Calculated properties

Al2CS (space group I-42d, no. 122) by r2SCAN (remark: no self-trapped carrier was found) -> hole self-trapping energy 0.00 eV
Mg2InSbN4 (space group Pmn21, no. 31) by r2SCAN (remark: no self-trapped carrier was found) -> hole self-trapping energy 0.00 eV
HfSi2O6 (space group C2/c, no. 15) by r2SCAN -> hole self-trapping energy 1.115 eV, depth of the self-trapped hole's level 2.78 eV
KNd2AgS4 (space group Cmcm, no. 63) by r²SCAN+rVV10 (remark: no self-trapped carrier was found) -> hole self-trapping energy 0.00 eV
Ga2SbP (space group I-42d, no. 122) by r2SCAN (remark: no self-trapped carrier was found) -> hole self-trapping energy 0.00 eV
Ag2InGaO4 (space group P-3m1, no. 164) by r2SCAN (remark: no self-trapped carrier was found) -> hole self-trapping energy 0.00 eV
ZrSi2O6 (space group C2/c) by r2SCAN -> hole self-trapping energy 1.165 eV, depth of the self-trapped hole's level 2.85 eV
SeOF2 (space group P21, no. 4) by r²SCAN+rVV10 -> hole self-trapping energy 1.32 eV, depth of the self-trapped hole's level 3.07 eV, hole hopping barrier 0.743 eV
Zn3WN4 (space group Pmn21) by r2SCAN (remark: no self-trapped carrier was found) -> hole self-trapping energy 0.00 eV
CdZn3Se4 (space group P-43m, no. 215) by r²SCAN+rVV10 (remark: no self-trapped carrier was found) -> hole self-trapping energy 0.00 eV
Ca3Bi2Ge3O12 (space group P21/m, no. 11) by r2SCAN -> hole self-trapping energy 0.82 eV, depth of the self-trapped hole's level 2.12 eV
Zn2Si2As3P (space group C2) by r2SCAN (remark: no self-trapped carrier was found) -> hole self-trapping energy 0.00 eV
Ho2O2Se (space group P-3m1, no. 164) by r²SCAN+rVV10 (remark: no self-trapped carrier was found) -> hole self-trapping energy 0.00 eV
NdZnPO (space group R-3m, no. 166) by r2SCAN (remark: no self-trapped carrier was found) -> hole self-trapping energy 0.00 eV
Be2GeSiN4 (space group Pc, no. 7) by r²SCAN+rVV10 (remark: no self-trapped carrier was found) -> hole self-trapping energy 0.00 eV
BiS2 (space group C2/m) by r²SCAN+rVV10 (remark: no self-trapped carrier was found) -> hole self-trapping energy 0.00 eV
luzonite-type InGa3P4 (space group P-43m, no. 215) by r2SCAN (remark: no self-trapped carrier was found) -> hole self-trapping energy 0.00 eV
Sr2Cu2HfS5 (space group C2/m, no. 12) by r2SCAN (remark: no self-trapped carrier was found) -> hole self-trapping energy 0.00 eV
MgHgSi2P4 (space group I-4, no. 82) by r2SCAN (remark: no self-trapped carrier was found) -> hole self-trapping energy 0.00 eV
NaGaSiO4 (space group Pna21, no. 33) by r2SCAN -> hole self-trapping energy 0.86 eV, depth of the self-trapped hole's level 2.20 eV, depth of the level of a hole self-trapped on O 2.20 eV
LiBiGe3Te5 (space group Cm, no. 8) by r2SCAN (remark: no self-trapped carrier was found) -> hole self-trapping energy 0.00 eV
CaLaGa3OS6 (space group Cmm2, no. 35) by r2SCAN -> hole self-trapping energy 0.266 eV, depth of the self-trapped hole's level 0.81 eV
YInSe3 (space group R3m, no. 160) by r²SCAN+rVV10 (remark: no self-trapped carrier was found) -> hole self-trapping energy 0.00 eV
Ga4GeS4 (space group Pa-3) by r2SCAN (remark: no self-trapped carrier was found) -> hole self-trapping energy 0.00 eV